[rev-vdW-DF2//r2SCAN+rVV10] a-HfO2 slab with 6.7 surface OH per nm², reaction Hf(NMe2)4 → HfC8H24N4(H)* (in which the surface's O-H bond parts, with what it took from the surface in brackets; Hf(NMe2)4 = tetrakis(dimethylamido)hafnium) at a full inhibitor layer of dichlorodimethylsilane (bound by SiMe2Cl2 + H* → SiC2H6Cl* + HCl; 3.3 per nm²), less one molecule per cell,, 1.19 nm² cell (remark: not checked against measurements; one patch of a glass that a learned potential made): transition-state level, with the zero of energy at the separated reactants = 0.24 eV, ETS − EIS, with the adsorbed state as initial state (IS) = 0.84 eV